Simulation summary

DFT-r2SCAN gives hexagonal lanthanum hydroxide a 5d-projected electron count per La site in the occupied bands of 1.1, a band center ε_5d − E_VBM of occupied La states of -2.61 eV, a 4f-projected electron count per La site in the occupied bands of 0.2, a band center ε_4f − E_VBM of occupied La states of -1.68 eV, a 2p-projected electron count per O site in the occupied bands of 4.9 and a band center ε_2p − E_VBM of occupied O states of -2.27 eV. r2SCAN+rVV10 gives rhombohedral Ag1 At5 Na4 (R3̄m) a VB1–VB2 splitting of 0.00 eV. DFT-HSE06 predicts that rhombohedral copper cobalt titanium sulfide (Cu₂CoTi₃S₈) (R3̄m) has a calculated energy band gap of 0.00 eV. DFT-r2SCAN gives orthorhombic chromium manganese zinc nitride (Cr₂MnZnN) (Amm2) a slope of ln(magnetic moment) vs. ln(volume) of 0.81 and a hydrostatic bulk modulus of 125 GPa. DFT-r2SCAN gives tetragonal intermetallic LaRh₄Sn₆ (I4̄2m) a R(450 nm) of 51 %, a R(550 nm) of 52 %, a R(633 nm) of 50 % and a R(650 nm) of 50 %. DFT-r2SCAN predicts that scheelite-type LiBiMo₂O₈ (I4̄) has an electron DOS mass mde of 6.6 m_0, a conduction-band effective DOS at room temperature of 4.2e+20 cm^-3, an energy separation between the two lowest conduction bands of 0.57 eV, a hole eff. mass of 1.5 m_0, a valence band DOS mass of 3.4 m_0 and an effective density of states in the valence band at room temperature of 1.5e+20 cm^-3. r2SCAN+U shifted to the HSE06 gap gives CoCrV4O12 (P1) a refractive index n at 30° from [100] (λ = 589 nm) of 2.21, a refractive index at 589 nm for light polarized at 22° to b of 2.33 and a 589 nm refractive index for polarization 17° off the c-axis of 2.58. DFT-r2SCAN predicts that rhombohedral intermetallic TiV₇ (R3̄m) has a worst-axis ρ0λ of 6.78 ×10⁻¹⁶ Ω m².